Simulation summary

According to r²SCAN on r²SCAN+rVV10 geometries, a surface W atom (bonded to 10 W, and to C of the adsorbate; level with the adsorbate-free surface's top heavy atom) beside intact adsorbed Ru(EtCp)2 on pristine W(110) (adsorbed at a surface density of 0.88 × 10¹⁴ per cm²) (remark: partly dissociated, with a bond stretched by over 18%) has a Bader charge on W in the ground state of 0.13 e and a final-state partial charge on W from Bader analysis, including the charge of the core hole of -0.45 e.

At the r2SCAN level, an added W atom (bonded to 5 O at 1.88 to 2.53 Å and 1 W at 2.69 Å; 2.4 Å into the amorphous Al2O3 from the electrode's outer plane) at W on Al's site (2.4 Å into the amorphous Al2O3 from the electrode's outer plane) in a stack of amorphous Al2O3 film with W(110) top and bottom electrodes and 6.2 × 10¹⁴ cm⁻² of extra oxygen (remark: one small model of the interface; the stack has a lower, rebuilt form; includes a wider rearrangement of the stack) shows a Bader charge on W in the ground state of 1.95 e and an on-site electron population difference, core-hole state minus ground state, in bands within ~1 eV of E_F of 0.54.